Calculated properties

Ag2LuPd2 (space group C2/m, no. 12)
functional: r2SCAN
theoretical band gap: 0.00 eV

Ge2O5Tl2 (space group Pbcn, no. 60)
functional: HSE06
theoretical band gap: 3.33 eV